Formula & Symmetry & System & Theory & Density [g/cm³] & Mean distance to the nearest neighbour [Å] \\
\hline
Fe4ZnB4Si & Cmmm, orthorhombic & antiferromagnetic order between adjacent (001) planes & DFT-PBEsol & 6.979 & 1.979 \\